{"compound": "methylated amorphous SiO2 (a model of SiOCH), with 2.8 Si-CH3 and 1.4 OH per nm²", "system": "triisobutylaluminium adsorbed, 1.45 nm² cell", "method": "r²SCAN+rVV10", "remark": "not checked against measurements; crowded by its periodic images; one patch of a glass that a learned potential made; the slab may have a lower form", "E_ads of the molecule (negative = bound) [eV]": -1.30}